| formula | symmetry | method | average volume per atom [Å³/atom] |
|---|---|---|---|
| BaGa₂ | I4₁/amd | PET-MAD-S 1.6 (machine-learned potential) | 28.4 |